Relaxed structures from a DFT study of As on Si's site at the perfect screw dislocation in Si (Fd-3m)

They can include metastable forms and reference structures, such as a clean host or a free molecule. Learned potentials proposed many of the starting structures, and made any amorphous part.

The defect in the dipole's cell (AsSi575, charge -1), relaxed in r2SCAN:
576
Lattice="20.3435 -18.8596 1.9249 19.8426 18.8596 -1.9245 0 0 15.3992" pbc="T T T"
Si 28.885 9.814 -0.946
Si 13.284 8.967 -0.69
Si 26.651 9.075 -0.723
Si 13.278 6.611 -0.624
Si 15.504 9.771 -0.553
Si 24.413 13.008 -0.573
Si 17.761 5.874 -0.458
Si 24.43 5.929 -0.519
Si 19.971 9.039 -0.49
Si 22.193 9.845 -0.529
Si 15.505 12.129 -0.526
Si 22.189 12.202 -0.484
Si 19.978 6.683 -0.444
Si 17.723 12.933 -0.449
Si 17.788 3.52 -0.314
Si 17.704 15.289 -0.323
Si 19.916 16.104 -0.298
Si 19.853 18.455 -0.053
Si 15.734 0.363 -0.024
Si 39.065 0.385 0
Si 13.57 -0.454 0.052
Si 5.597 0.441 0.08
Si 28.798 0.538 0.302
Si 34.518 3.48 0.348
Si 24.648 -3.501 0.4
Si 13.505 -2.814 0.363
Si 5.487 2.786 0.358
Si 26.87 -2.689 0.545
Si 32.297 2.645 0.502
Si 11.319 -3.703 0.647
Si 7.718 3.509 0.609
Si 11.305 -6.023 0.722
Si 7.71 5.885 0.704
Si 29.145 -6.668 0.839
Si 30.001 6.687 0.886
Si 30.015 9.043 0.937
Si 9.053 -6.687 1.049
Si 9.925 9.018 0.971
Si 9.925 6.653 1.051
Si 31.36 -5.896 1.179
Si 27.747 6.015 1.195
Si 12.161 9.764 1.19
Si 25.542 9.848 1.249
Si 31.354 -3.519 1.271
Si 27.684 3.7 1.305
Si 14.407 5.845 1.347
Si 25.544 12.213 1.305
Si 6.766 -2.665 1.378
Si 12.203 2.678 1.351
Si 16.631 6.642 1.441
Si 23.318 6.708 1.417
Si 16.627 8.997 1.387
Si 23.314 9.065 1.38
Si 18.846 9.805 1.433
Si 14.381 12.917 1.382
Si 4.547 -3.488 1.498
Si 33.586 -2.795 1.505
Si 14.423 3.487 1.496
Si 21.099 5.903 1.49
Si 18.84 12.16 1.471
Si 21.058 12.966 1.463
Si 10.286 -0.551 1.605
Si 18.909 2.734 1.645
Si 25.518 2.8 1.564
Si 21.118 3.547 1.628
Si 21.033 15.32 1.598
Si 33.471 -0.447 1.778
Si 23.335 -0.382 1.926
Si 2.199 0.416 1.902
Si 12.404 0.354 1.886
Si 18.988 0.384 1.91
Si 25.498 0.44 1.854
Si 35.697 0.363 1.891
Si 16.782 -0.433 1.959
Si 6.677 -0.34 2.027
Si 19.161 -16.123 2.172
Si 21.371 -15.306 2.197
Si 21.279 -3.541 2.213
Si 16.832 -2.786 2.19
Si 35.638 2.707 2.238
Si 21.349 -12.951 2.33
Si 19.089 -6.702 2.34
Si 14.62 -3.591 2.294
Si 23.49 -2.724 2.261
Si 4.362 3.575 2.284
Si 16.884 -12.22 2.37
Si 23.566 -12.147 2.408
Si 16.875 -9.862 2.423
Si 23.567 -9.79 2.441
Si 19.097 -9.058 2.38
Si 14.631 -5.946 2.423
Si 21.307 -5.895 2.352
Si 14.661 -13.024 2.465
Si 25.792 -6.627 2.516
Si 10.155 -2.775 2.515
Si 31.124 3.492 2.54
Si 12.411 -9.092 2.624
Si 25.786 -8.982 2.579
Si 12.416 -6.743 2.633
Si 28.042 -3.493 2.587
Si 28.029 -5.862 2.704
Si 8.816 2.867 2.655
Si 31.147 5.853 2.72
Si 28.8 0.567 2.822
Si 8.711 0.56 2.932
Si 28.884 9.836 2.916
Si 7.934 -5.868 3.04
Si 11.059 5.85 3.045
Si 32.508 -6.744 3.102
Si 28.886 2.874 3.108
Si 7.947 -3.499 3.157
Si 30.252 -2.768 3.222
Si 11.063 3.483 3.186
Si 13.283 6.636 3.232
Si 26.652 6.723 3.178
Si 13.277 8.998 3.165
Si 26.654 9.079 3.159
Si 24.429 5.936 3.344
Si 15.505 9.777 3.293
Si 22.189 9.838 3.319
Si 15.5 12.132 3.316
Si 24.409 12.998 3.267
Si 34.712 -3.585 3.428
Si 17.754 5.867 3.391
Si 19.973 6.676 3.404
Si 19.968 9.032 3.358
Si 22.187 12.194 3.363
Si 17.718 12.94 3.401
Si 36.927 -2.783 3.539
Si 3.399 -2.719 3.479
Si 15.561 2.697 3.479
Si 17.776 3.511 3.533
Si 24.424 3.583 3.486
Si 17.697 15.296 3.528
Si 22.224 2.767 3.582
Si 19.91 16.106 3.554
Si 26.766 -0.338 3.723
Si 3.245 -0.379 3.816
Si 36.874 -0.429 3.767
Si 15.607 0.355 3.834
Si 22.29 0.416 3.84
Si 32.503 0.359 3.833
Si 39.082 0.384 3.823
Si 19.836 18.456 3.817
Si 13.381 -0.461 3.934
Si 20.101 -0.404 3.865
Si 5.41 0.436 3.898
Si 22.496 -16.093 4.096
Si 18.02 -15.345 4.122
Si 17.952 -3.572 4.13
Si 20.163 -2.756 4.109
Si 30.385 -0.545 4.134
Si 24.638 -3.487 4.246
Si 13.491 -2.805 4.212
Si 5.476 2.795 4.207
Si 34.513 3.487 4.228
Si 18.006 -12.989 4.275
Si 24.688 -12.931 4.335
Si 20.227 -12.181 4.265
Si 20.221 -9.824 4.307
Si 15.755 -6.729 4.335
Si 22.439 -6.659 4.301
Si 17.973 -5.926 4.259
Si 13.534 -12.241 4.437
Si 15.756 -9.085 4.365
Si 22.444 -9.018 4.351
Si 24.662 -5.85 4.397
Si 26.858 -2.665 4.367
Si 32.291 2.68 4.365
Si 26.91 -12.15 4.507
Si 13.537 -9.889 4.502
Si 26.912 -9.795 4.52
Si 11.259 -3.527 4.462
Si 7.66 3.684 4.494
Si 11.265 -5.902 4.559
Si 7.67 6.004 4.569
Si 29.148 -6.684 4.694
Si 30.017 6.653 4.707
Si 29.141 -9.043 4.767
Si 9.93 9.026 4.822
Si 30.017 9.016 4.775
Si 9.048 -6.663 4.911
Si 9.922 6.667 4.897
Si 31.4 -6.02 5.015
Si 27.801 5.885 5.05
Si 31.416 -3.7 5.087
Si 12.159 9.777 5.067
Si 25.526 9.873 5.1
Si 6.775 -2.698 5.199
Si 12.212 2.649 5.23
Si 27.799 3.511 5.154
Si 14.407 5.833 5.195
Si 16.626 8.998 5.235
Si 23.308 9.068 5.233
Si 25.53 12.227 5.159
Si 14.389 12.9 5.237
Si 4.553 -3.504 5.337
Si 14.431 3.47 5.35
Si 21.091 5.906 5.34
Si 16.629 6.639 5.291
Si 23.309 6.711 5.27
Si 18.848 9.804 5.281
Si 18.844 12.162 5.316
Si 21.064 12.97 5.31
Si 33.603 -2.813 5.363
Si 25.568 2.79 5.4
Si 21.043 15.327 5.443
Si 8.692 0.532 5.453
Si 18.897 2.736 5.494
Si 21.105 3.551 5.479
Si 33.666 -0.454 5.669
Si 6.574 -0.374 5.732
Si 18.967 0.384 5.737
Si 25.687 0.445 5.67
Si 16.778 -0.436 5.763
Si 23.463 -0.374 5.768
Si 2.199 0.415 5.799
Si 35.831 0.362 5.752
Si 12.302 0.323 5.88
Si 19.159 -16.125 6.01
Si 21.373 -15.314 6.039
Si 16.825 -2.787 6.031
Si 14.615 -3.596 6.138
Si 21.29 -3.531 6.068
Si 23.507 -2.716 6.119
Si 35.673 2.702 6.085
Si 4.361 3.574 6.136
Si 21.353 -12.959 6.177
Si 16.882 -12.213 6.223
Si 19.099 -9.052 6.233
Si 19.094 -6.695 6.194
Si 21.314 -5.887 6.204
Si 14.66 -13.017 6.322
Si 23.572 -12.155 6.257
Si 16.877 -9.856 6.275
Si 23.566 -9.799 6.289
Si 14.631 -5.951 6.264
Si 12.405 -9.091 6.447
Si 25.793 -9.015 6.422
Si 12.407 -6.734 6.436
Si 25.787 -6.653 6.359
Si 28.01 -3.501 6.408
Si 8.822 2.754 6.363
Si 31.121 3.478 6.433
Si 28.012 -5.868 6.547
Si 10.164 -2.883 6.508
Si 31.135 5.847 6.57
Si 30.364 -0.577 6.656
Si 10.268 -0.577 6.784
Si 28.889 9.813 6.755
Si 7.917 -5.861 6.902
Si 30.26 -2.884 6.928
Si 11.042 5.845 6.887
Si 32.505 -6.728 7.001
Si 7.916 -3.497 7.037
Si 11.029 3.477 7.008
Si 26.651 6.724 6.975
Si 13.284 8.966 7.01
Si 26.654 9.073 6.977
Si 28.913 2.764 7.098
Si 13.278 6.611 7.076
Si 15.505 9.768 7.145
Si 24.412 13.009 7.129
Si 17.76 5.876 7.243
Si 24.435 5.928 7.182
Si 19.97 9.039 7.211
Si 22.191 9.846 7.172
Si 15.507 12.124 7.171
Si 22.188 12.204 7.216
Si 34.722 -3.611 7.277
Si 3.417 -2.721 7.322
Si 15.576 2.705 7.339
Si 24.445 3.574 7.32
Si 19.978 6.683 7.258
Si 17.724 12.932 7.25
Si 36.926 -2.787 7.399
Si 22.233 2.767 7.416
Si 17.784 3.522 7.389
Si 17.705 15.287 7.376
Si 19.916 16.102 7.4
Si 32.405 0.316 7.546
Si 22.289 0.414 7.644
Si 19.856 18.453 7.645
Si 3.373 -0.376 7.675
Si 20.082 -0.404 7.691
Si 26.668 -0.367 7.715
Si 36.881 -0.436 7.664
Si 15.734 0.363 7.676
Si 39.071 0.382 7.696
Si 13.57 -0.454 7.752
Si 5.598 0.441 7.779
Si 22.493 -16.091 7.95
Si 18.042 -15.34 7.971
Si 17.944 -3.566 7.977
Si 20.156 -2.754 7.955
Si 28.789 0.536 7.99
Si 18.014 -12.986 8.121
Si 20.232 -12.18 8.11
Si 17.966 -5.922 8.109
Si 24.647 -3.504 8.099
Si 13.505 -2.813 8.063
Si 5.486 2.785 8.056
Si 34.53 3.471 8.068
Si 24.691 -12.93 8.194
Si 20.224 -9.824 8.155
Si 15.752 -9.084 8.216
Si 22.445 -9.02 8.199
Si 15.747 -6.727 8.186
Si 22.439 -6.663 8.151
Si 24.662 -5.862 8.244
Si 26.868 -2.693 8.242
Si 32.315 2.64 8.208
Si 13.523 -12.231 8.289
Si 11.319 -3.703 8.347
Si 7.718 3.509 8.308
Si 26.905 -12.13 8.405
Si 13.523 -9.867 8.35
Si 26.91 -9.779 8.397
Si 11.306 -6.022 8.422
Si 7.71 5.884 8.403
Si 29.145 -6.671 8.538
Si 29.145 -9.035 8.618
Si 30.018 6.664 8.563
Si 30.023 9.024 8.631
Si 9.925 9.017 8.671
Si 9.054 -6.688 8.75
Si 9.925 6.653 8.751
Si 31.361 -5.902 8.88
Si 27.765 6.003 8.886
Si 12.161 9.762 8.89
Si 25.545 9.848 8.948
Si 31.36 -3.528 8.971
Si 27.753 3.684 8.971
Si 14.407 5.845 9.048
Si 25.545 12.212 9.005
Si 6.765 -2.664 9.079
Si 12.201 2.678 9.052
Si 16.63 6.644 9.142
Si 23.321 6.708 9.116
Si 16.625 9 9.088
Si 23.316 9.065 9.079
Si 18.845 9.805 9.134
Si 14.386 12.903 9.083
Si 4.546 -3.487 9.199
Si 33.603 -2.833 9.199
Si 14.42 3.487 9.196
Si 21.102 5.903 9.19
Si 18.839 12.161 9.171
Si 21.057 12.967 9.163
Si 10.285 -0.551 9.305
Si 18.912 2.735 9.345
Si 25.566 2.799 9.25
Si 21.123 3.547 9.328
Si 21.031 15.321 9.299
Si 33.503 -0.501 9.466
Si 23.339 -0.381 9.625
Si 2.201 0.417 9.601
Si 12.403 0.354 9.586
Si 18.989 0.385 9.61
Si 25.504 0.44 9.551
Si 35.712 0.355 9.588
Si 16.782 -0.433 9.659
Si 6.676 -0.339 9.728
Si 19.174 -16.126 9.859
Si 21.379 -15.305 9.888
Si 21.281 -3.54 9.913
Si 16.833 -2.786 9.89
Si 35.689 2.704 9.924
Si 21.35 -12.951 10.028
Si 19.09 -6.701 10.04
Si 14.62 -3.591 9.993
Si 23.491 -2.723 9.96
Si 4.363 3.575 9.982
Si 16.883 -12.222 10.07
Si 23.568 -12.147 10.106
Si 16.877 -9.864 10.122
Si 23.568 -9.789 10.14
Si 19.098 -9.058 10.08
Si 14.632 -5.946 10.123
Si 21.308 -5.894 10.051
Si 14.661 -13.028 10.159
Si 25.793 -6.626 10.215
Si 10.154 -2.774 10.215
Si 12.413 -9.093 10.323
Si 25.787 -8.982 10.278
Si 12.417 -6.744 10.333
Si 28.045 -3.491 10.284
Si 31.158 3.475 10.253
Si 28.03 -5.86 10.403
Si 8.813 2.867 10.356
Si 31.158 5.84 10.415
Si 28.808 0.565 10.511
Si 8.71 0.561 10.632
Si 28.893 9.824 10.61
Si 7.935 -5.869 10.74
Si 11.058 5.849 10.745
Si 32.509 -6.746 10.804
Si 28.914 2.868 10.814
Si 7.946 -3.5 10.857
Si 30.257 -2.768 10.918
Si 11.06 3.483 10.886
Si 13.282 6.636 10.932
Si 26.662 6.715 10.87
Si 13.277 8.999 10.866
Si 26.661 9.072 10.854
Si 24.437 5.934 11.04
Si 15.505 9.778 10.997
Si 22.19 9.838 11.017
Si 15.5 12.133 11.023
Si 24.409 12.998 10.966
Si 34.722 -3.605 11.129
Si 17.754 5.868 11.09
Si 19.974 6.677 11.103
Si 19.969 9.033 11.057
Si 22.187 12.195 11.062
Si 17.718 12.939 11.102
Si 36.93 -2.788 11.24
Si 3.397 -2.719 11.18
Si 15.56 2.697 11.178
Si 17.776 3.511 11.231
Si 24.452 3.58 11.174
Si 17.697 15.296 11.231
Si 22.242 2.768 11.275
Si 19.908 16.107 11.257
Si 26.774 -0.335 11.422
Si 3.243 -0.378 11.518
Si 36.881 -0.434 11.468
Si 32.542 0.303 11.5
Si 15.606 0.355 11.533
Si 22.294 0.417 11.539
Si 39.088 0.381 11.523
Si 19.834 18.456 11.522
Si 13.381 -0.461 11.633
Si 20.103 -0.402 11.564
Si 5.408 0.437 11.598
Si 22.497 -16.093 11.793
Si 18.057 -15.347 11.816
Si 17.953 -3.571 11.829
Si 20.165 -2.755 11.809
Si 30.398 -0.542 11.819
Si 24.64 -3.485 11.945
Si 13.491 -2.806 11.912
Si 5.473 2.796 11.909
Si 34.588 3.491 11.901
Si 18.011 -12.99 11.972
Si 24.688 -12.931 12.034
Si 20.23 -12.18 11.964
Si 20.224 -9.823 12.006
Si 15.756 -6.729 12.035
Si 22.441 -6.658 12.001
Si 17.974 -5.926 11.959
Si 32.423 2.609 11.971
Si 13.54 -12.244 12.133
Si 15.759 -9.086 12.064
Si 22.446 -9.017 12.05
Si 24.663 -5.848 12.096
Si 26.86 -2.662 12.064
Si 26.911 -12.149 12.207
Si 13.54 -9.891 12.201
Si 26.912 -9.794 12.22
Si 11.259 -3.529 12.161
Si 7.657 3.685 12.195
Si 11.266 -5.904 12.258
Si 7.67 6.004 12.269
Si 29.148 -6.682 12.393
Si 30.017 6.646 12.397
Si 29.14 -9.041 12.466
Si 9.929 9.027 12.522
Si 30.021 9.012 12.478
Si 9.05 -6.672 12.608
Si 9.921 6.668 12.596
Si 31.4 -6.017 12.715
Si 31.417 -3.697 12.786
Si 27.801 3.512 12.849
Si 27.802 5.885 12.752
Si 12.158 9.779 12.767
Si 25.528 9.871 12.795
Si 6.774 -2.697 12.898
Si 12.212 2.648 12.929
Si 14.407 5.833 12.895
Si 16.626 8.998 12.937
Si 23.31 9.067 12.93
Si 25.531 12.225 12.857
Si 14.386 12.909 12.945
Si 4.552 -3.505 13.036
Si 14.43 3.47 13.049
Si 21.093 5.907 13.038
Si 16.63 6.64 12.992
Si 23.311 6.711 12.965
Si 18.848 9.805 12.981
Si 18.844 12.162 13.017
Si 21.064 12.971 13.01
Si 33.611 -2.826 13.058
Si 25.572 2.79 13.106
Si 21.042 15.327 13.144
Si 8.692 0.532 13.153
Si 18.902 2.735 13.189
Si 21.111 3.552 13.171
Si 33.678 -0.475 13.363
Si 6.573 -0.373 13.432
Si 18.968 0.384 13.435
Si 25.692 0.447 13.37
Si 35.835 0.36 13.449
Si 16.778 -0.436 13.462
Si 23.467 -0.372 13.468
Si 2.197 0.414 13.501
Si 12.302 0.323 13.579
Si 19.173 -16.129 13.712
Si 21.382 -15.315 13.74
Si 16.825 -2.787 13.73
Si 14.615 -3.597 13.838
Si 21.292 -3.53 13.767
Si 23.509 -2.715 13.818
Si 35.687 2.702 13.786
Si 4.359 3.574 13.84
Si 21.355 -12.959 13.877
Si 16.888 -12.213 13.923
Si 19.102 -9.051 13.932
Si 19.095 -6.695 13.893
Si 21.315 -5.886 13.903
Si 14.668 -13.018 14.017
Si 23.573 -12.154 13.957
Si 16.881 -9.856 13.974
Si 23.567 -9.798 13.989
Si 14.631 -5.952 13.963
Si 12.407 -9.094 14.143
Si 25.794 -9.013 14.122
Si 12.407 -6.735 14.135
Si 25.789 -6.651 14.059
Si 28.011 -3.495 14.108
Si 8.822 2.754 14.062
As 31.065 3.513 14.098
Si 28.013 -5.863 14.247
Si 10.164 -2.884 14.207
Si 30.361 -0.563 14.341
Si 31.126 5.932 14.303
Si 10.268 -0.577 14.483
Si 7.918 -5.864 14.597
Si 30.26 -2.872 14.624
Si 11.042 5.846 14.587
Si 32.504 -6.725 14.701
Si 7.916 -3.499 14.734
Si 11.029 3.478 14.708
Si 26.646 6.726 14.673
Si 28.813 2.78 14.852
Si 34.716 -3.598 14.988
Si 3.417 -2.721 15.022
Si 15.578 2.705 15.036
Si 24.434 3.576 15.017
Si 36.923 -2.784 15.101
Si 22.226 2.767 15.114
Si 32.404 0.331 15.212
Si 22.288 0.414 15.342
Si 3.373 -0.377 15.375
Si 20.081 -0.404 15.39
Si 26.67 -0.359 15.418
Si 36.874 -0.433 15.367
Si 22.491 -16.092 15.657
Si 18.051 -15.341 15.673
Si 17.944 -3.566 15.676
Si 20.156 -2.754 15.654
Si 18.016 -12.987 15.821
Si 20.233 -12.18 15.81
Si 17.966 -5.923 15.808
Si 24.69 -12.93 15.894
Si 20.225 -9.824 15.855
Si 15.753 -9.085 15.914
Si 22.446 -9.019 15.899
Si 15.746 -6.727 15.886
Si 22.44 -6.662 15.851
Si 24.663 -5.86 15.943
Si 13.532 -12.232 15.991
Si 13.521 -9.866 16.049
Si 26.905 -12.129 16.105
Si 26.91 -9.778 16.097
Si 29.145 -9.032 16.318
